Computed values

Calculations on trigonal intermetallic Pt9Cd2In (P-3m1) with PET-OMAD-S (machine-learned potential) yield a GH of 56.93 GPa, a Hill-averaged Young's modulus of 155.7 GPa, a largest normal-mode wavenumber at the simulation cell's Brillouin-zone center of 186.3 cm^-1, an enthalpy of mixing ΔH_mix from the Pm-3m end members Pt3In and Pt3Cd of 2.562 meV atom⁻¹, a Poisson's ratio (Hill) of 0.368 and a longitudinal sound speed in the polycrystalline material of 3.849 km s⁻¹.